Crystal & Space group & System & Theory & Result \\
\hline
OsGa2 & Fddd & (001) surface & r2SCAN+rVV10 & surface energy 2.27 J/m² \\
Ti4N3 & No. 214 & - & r²SCAN & shear modulus 127 GPa; Young's modulus 322 GPa \\